According to r2SCAN, an O atom (bonded to 2 In, 1 Ga and 1 Zn; 3.72 Å from the defect) at an O vacancy with one H 5.5 Å away (charge +1; as H on metal; the missing O was bonded to 1 In and 2 Ga; the metals nearest to the vacant site are Ga at 1.8 Å, Ga at 2.1 Å, In at 2.3 Å, Ga at 2.8 Å and Ga at 3.3 Å) in amorphous In-Ga-Zn oxide (In:Ga:Zn = 2:3:1) (remark: such values missed their lab check; a learned potential made the glass; the sign means little, as η is near 1) has a C_Q (e²qQ/h) of ¹⁷O of -2.29 MHz and a quadrupolar asymmetry parameter ηQ of 0.92.
According to RPBE, Rh in Fm-3m (in shear on (001) along [110], other stresses relaxed) (remark: not checked against measurements; in r2SCAN an instability sets in before the peak) has an engineering shear strain at peak shear stress of 18.6 %.
At the r²SCAN+rVV10 level, fluorinated monoclinic ZrO2(001), with 7.5 bridging F per nm², after replacing 3.7 O per nm² by 2 F each (surface unit cell of 1.07 nm²) shows a VBM of the upper half of the slab vs. vacuum of -9.68 eV and an E_LUMO − E_vac for the upper half of the slab of -5.10 eV.
At the transition-state theory on HSE06-D3(BJ)//r²SCAN+rVV10 level, the reaction O-H* + SnCl4 → O-SnCl3* + HCl (first ligand exchange) on hydroxylated monoclinic HfO2(-111), with 2.3 terminal OH and 2.3 bridging OH per nm² (1.31 nm² cell) (remark: r2SCAN+rVV10 missed its lab check on barriers; a lower path may exist) shows a log10 k for the surface reaction of the adsorbed reactant (k in s⁻¹, 100 °C) of -1.7, a log10 k for the surface reaction of the adsorbed reactant (k in s⁻¹, 200 °C) of 1.4, a log10 k for the surface reaction of the adsorbed reactant (k in s⁻¹, 300 °C) of 3.4 and a log10 k for the surface reaction of the adsorbed reactant (k in s⁻¹, 400 °C) of 4.8.
According to RPBE//r²SCAN+rVV10, the reaction Zr(NEtMe)4 → Zr(NEtMe)3* + NEtMe* (dissociative adsorption) on bare Si(100), with buckled dimers (p(2×2)) (1.18 nm² cell) (remark: r2SCAN+rVV10 missed its lab check on barriers; a higher saddle may lie on the way; crowded by its periodic images; the saddle covers only a later part of the step) has an activation energy Ea measured from the adsorbed state of 0.80 eV and an E(TS) − E(separated reactants) of -0.24 eV.
According to LDA on r²SCAN+rVV10 geometries, a shorted SrRuO3(001)/PbTiO3(001)/SrRuO3(001) MFM stack (tetragonal P4mm ferroelectric, SrO electrode termination) (17 cation planes thick, ending in TiO2, cubic perovskite SrRuO3 strained to fit the film, abrupt single-domain model, with Al in place of all the outermost cations at its top interface, polarized toward the top interface, reached by spontaneous reversal from the opposite polarity) (remark: not checked against measurements; sensitive to spin; carriers spilled into the film in r2SCAN+rVV10, so barriers and fields reflect a pinned band edge, not the interface; sensitive to spin in the reference capacitor; a band edge is near the Fermi level in r2SCAN+rVV10, so carriers may spill into the film in the reference capacitor) has a shift of the top interface's electron barrier from the stoichiometric interface's (with the stoichiometric capacitor polarized the opposite way) of -0.39 eV.
According to r2SCAN, an O atom (neighbours Ga at 1.87 Å (which has 4 O), Ga at 1.88 Å (4 O), Ga at 1.97 Å (4 O); 1.99 Å from the defect) at an O vacancy (charge +2; the missing O was bonded to 1 In and 2 Ga; nearest metals Ga at 2.1 Å, Ga at 2.3 Å, In at 2.4 Å, Ga at 3.1 Å and Ga at 3.2 Å) in amorphous In-Ga oxide (In:Ga = 1:5) (remark: such values missed their lab check; a learned potential made the glass; includes a lasting rearrangement of the glass) has a C_Q (e²qQ/h) of ¹⁷O of 4.12 MHz and a quadrupolar asymmetry parameter ηQ of 0.43.
According to r²SCAN+rVV10, one N2 molecule in Zr2Al2O7 (amorphous) (at one cell's bottleneck, in a ring of 3 Al, 2 Zr and 5 O atoms, centred 1.27 Å from the nearest atom of the undisturbed glass, closest contact N to O 2.07 Å) (remark: a learned potential made the glass; bonds of the glass change; for the intact gas, which may also react with the glass; the gas is partly an ion, which semilocal DFT favours; one of the path's saddles is unconfirmed, so the barrier may be too low; a lower path may be missing) has a distance covered in the barrier-crossing hop of 3.1 angstrom, a maximum displacement of any glass atom between the initial and final states of the hop of 1.1 angstrom, a barrier height of that single hop above the higher of its two minima, at coarser numerical settings of 0.17 eV and an activation energy for that single hop out of the deeper well (coarser computational settings) of 2.15 eV.